DFT results

According to rev-vdW-DF2, ordered Ag4Br0.5Cl0.5 (space group P4/nmm) has a magnetic moment of 0.00 Bohr magnetons per atom.

At the r²SCAN+U level, Ca2Fe3Sb(PO4)6 (space group R3) shows a magnetic moment of 0.14 Bohr magnetons per atom.

According to r²SCAN, Li3Zn2Sn4 (space group P63/mmc) has a magnetic moment of 0.00 Bohr magnetons per atom.

According to r²SCAN+U, WMo2O6 (space group Pbcn) has a magnetic moment of 0.00 Bohr magnetons per atom.

At the r²SCAN level, MnCN2 (manganese carbodiimide) (space group R-3m) shows a magnetic moment of 0.00 Bohr magnetons per atom.

At the r²SCAN+rVV10 level, CdAs2 (space group Aea2) shows a magnetic moment of 0.00 Bohr magnetons per atom.

According to r²SCAN, Al3Si2 (space group Pmma) has a magnetic moment of 0.00 Bohr magnetons per atom.

According to r²SCAN+U+rVV10, Cu(CO)(HF)(BF4) (space group P21/m) has a magnetic moment of 0.00 Bohr magnetons per atom.